## Si substituting for Hf paired with an O vacancy at the 180° domain wall on (010) in polar orthorhombic (Pca2₁) HfO2, with the tetragonal pattern kept and the polar layers in register, charge 0, defect at (0, 0, 0) and (0.25, -0.25, 0.25) of the non-polar parent's cell, 3-fold O site, one defect per 53 Å² of wall
r²SCAN+rVV10 results
shortest silicon bond at the most stable domain-wall position: 1.67 Å
Bader charge of Si at its most stable site at the domain wall: 3.30 e
smallest Si bond length, lower-energy domain: 1.67 Å
net atomic charge of Si from Bader analysis, preferred domain: 3.30 e